Ti, (111) film, about 14 Å thick; PBE; DOS near EF (about ±0.2 eV) 1.893 states/eV per atom
PdAuSn₂ (space group P3̄m1); PBE; DOS near EF (about ±0.2 eV) 0.327 states/eV per atom; mean magnitude of the group velocity on the Fermi surface 10.27 10⁵ m/s
V₂STe₂(112̄0) (space group P6̄m2), 7.5 Å thick; PBEsol; DOS near EF (about ±0.2 eV) 0.526 states/eV per atom; spin polarisation near the Fermi level -13.60 %; highest spin moment of any atom 0.904 μ_B
Zr, (11-20) film, roughly 8 Å in thickness, outermost Zr sites occupied by Sc; WC; DOS near EF (about ±0.2 eV) 1.291 states/eV per atom
AuCd(112̄0) (space group P6̄m2), 9.1 Å thick; PBEsol; DOS near EF (about ±0.2 eV) 0.329 states/eV per atom
W2GeSi (space group P-6m2); PBE; DOS near EF (about ±0.2 eV) 0.322 states/eV per atom; mean magnitude of the group velocity on the Fermi surface 4.728 10⁵ m/s
TaW(110) (space group Cmme), 6.6 Å thick; r2SCAN; DOS near EF (about ±0.2 eV) 1.106 states/eV per atom
LaFe₂Si₂(101) (space group I4/mmm), 15.0 Å thick; rVV10 (remark: doubtful); DOS near EF (about ±0.2 eV) 0.934 states/eV per atom
fcc Co(001), 15.8 Å thick; PBE; DOS near EF (about ±0.2 eV) 1.182 states/eV per atom; spin polarisation near the Fermi level -75.02 %; highest spin moment of any atom 1.907 μ_B
AlBP₂(100) (space group C2/m), 11.8 Å thick; PBE; DOS near EF (about ±0.2 eV) 0.251 states/eV per atom
PbSi₂Ge₃(112̄0) (space group P3m1), 4.1 Å thick; PBE; DOS near EF (about ±0.2 eV) 0.498 states/eV per atom
Ni2Si (space group Fm-3m); PBEsol; DOS near EF (about ±0.2 eV) 0.708 states/eV per atom; mean magnitude of the group velocity on the Fermi surface 4.357 10⁵ m/s
hcp Lu; PBEsol; DOS near EF (about ±0.2 eV) 1.590 states/eV per atom; mean magnitude of the group velocity on the Fermi surface 3.323 10⁵ m/s
FeB-type HfSi(010), 3.8 Å thick; PBE; DOS near EF (about ±0.2 eV) 0.620 states/eV per atom
Ru₂PAs (space group Pmc2₁); PBE; DOS near EF (about ±0.2 eV) 0.543 states/eV per atom; arithmetic mean of the Voigt and Reuss shear moduli 76.13 GPa; E_Hill 198.1 GPa
Ag₃In, (111) film, roughly 10 Å in thickness, outermost Ag sites occupied by Cd; PBEsol; DOS near EF (about ±0.2 eV) 0.268 states/eV per atom